r²SCAN predicts that tetragonal AgAl2PSe2 [No. 119] (temperature: 300, doping: 19) has a Fermi surface complexity factor at an electron concentration of 10¹⁹ cm⁻³ and 300 K of 1.0, a peak σS² along the most favorable axis relative to σS² along the least favorable axis at equal n-type doping (300 K) of 10.0, a complexity factor at 300 K under 10¹⁹ cm⁻³ hole doping of 6.7 and a p-type power factor anisotropy at 300 K (best-axis peak over worst-axis value at the same doping) of 10.4.